Calculations on the (10-10) Sc3As2S surface (space group P-3m1) (6.5 Å thin film) with PET-MAD-S 1.6 (machine-learned potential) yield a surface formation energy of 1.91 J/m².

With HISS, we obtain for the (010) surface of Lu2S2Te (space group Immm) (10.4 Å film) (remark: doubtful: it includes the strain energy of another functional's geometry) a surface formation energy of 0.43 J/m².

Calculations on the (100) Mn3Ga2Al surface (space group Cmmm) (7.6 Å thin film) with WC (remark: doubtful: it includes the strain energy of another functional's geometry) yield a surface formation energy of 1.99 J/m².

Calculations on the (010) surface of LuO2 (space group C2/m) (7.1 Å film) with hybrid DFT (HSE06) yield a surface formation energy of 1.45 J/m².